DFT results

Within DFT (PBEsol), FeCo4Pt5 (space group No. 47) is found to have a volume of 13.0 Å³ per atom.
As at the Te position (AsTe) in Y4GeBi2Te (space group No. 10) (on 1 of 4 sublattice sites) was studied in optB88-vdW, where its density of states within about 0.4 eV of the Fermi level equals 0.250 states/eV per atom.
Within TM, Ta at the Sr position (TaSr) (site 1 of 2) in Sr3SbO6 (space group No. 148) (on 1 of 12 sublattice sites) is found to have a density of states within about 0.4 eV of the Fermi level of 0.446 states/eV per atom.
KAuC2 (space group No. 131) was studied in DFT (PBEsol), where its volume equals 24.4 Å³ per atom.
Within hybrid DFT (HSE06), ZrTa8Nb2(001) (space group No. 12) (7.1-Å-thick slab) is found to have a work function of 3.83 eV.
A film, in (0001) orientation, of Sc4Co2Au (about 14 Å thick, orientation given in the ordered crystal's axes, with yttrium in place of the outermost scandium) was studied in DFT (PBEsol), where its work function equals 2.43 eV.
Within DFT (r2SCAN), Ca2MgPd4Sb3 (space group No. 115) is found to have a lattice constant a of 4.453 Å and a lattice constant c of 11.01 Å.
Within N12, Zr at a substitutional site (ZrCr) (12-fold site) in elemental chromium (space group No. 223) (on 1 of 32 sublattice sites) is found to have a density of states within about 0.4 eV of the Fermi level of 0.998 states/eV per atom.